Computed values

Compound, Symmetry, System, Functional, Mean density of states in a window of roughly ±0.4 eV centred on E_F [states/eV per atom]
Pt2BiSe3, "R-3m, #166", "neutral vacant bismuth site, cell size N_atoms = 48", GAM, 0.426